First-principles data

Crystal; Space group; Case; Functional; Remark; Result
AgCu2SbTe4; I-42m; at 2 GPa; DFT-HSE06; -; volume 28.6 Å³/atom
TaNb3Mo4; Pmmm; -; DFT-PBEsol; without LO-TO splitting; highest zone-center phonon frequency 256 cm-1
AgTaO3; C2/m; -; DFT-PBEsol; without LO-TO splitting; highest zone-center phonon frequency 913 cm-1
La3Zn2Sn; P4/mmm; -; SG4; -; formation energy -0.45 eV/atom
Lu5N4; R-3m; -; r2SCAN+D3(BJ); -; volume 14.8 Å³/atom
Mn6InGaC2; Fm-3m; -; DFT-HSE06; -; formation energy -0.03 eV/atom
CsNa2InCl6; R3; -; DFT-PBEsol; -; volume 28.4 Å³/atom
YRuIr; Imma; +1.5% (001) biaxial strain; DFT-PBEsol; -; volume 17.6 Å³/atom
Ge6STe5; P-3m1; -; DFT-PBEsol; -; "shear modulus (Hill average) 44.10 GPa; Young's modulus (Hill average) 105.3 GPa; elastic constant C11 111.4 GPa; elastic constant C12 23.42 GPa; elastic constant C13 38.15 GPa; elastic constant C33 94.25 GPa"
BaRuTe; P-6m2; -; DFT (LDA); without LO-TO splitting; highest zone-center phonon frequency 229 cm-1
LaNb2Ru3; P4/mmm; -; DFT (LDA); -; theoretical band gap 0.00 eV
Fe6AlGaSi4; I4/mmm; +3% uniaxial strain along [001]; DFT-HSE06; without LO-TO splitting; highest zone-center phonon frequency 461 cm-1
MgSn2WO6; R3; -; DFT-HSE06; doubtful; volume 13.2 Å³/atom
SrPtP; P-6m2; -; DFT-r2SCAN; -; "density of states within about 0.2 eV of the Fermi level 0.389 states/eV per atom; mean Fermi velocity 7.090 10⁵ m/s"
FeCo3; R-3m; -; HISS; -; volume 12.2 Å³/atom
MgZnPbSnS4; P2/m; -; PBEsol0; -; theoretical band gap 0.97 eV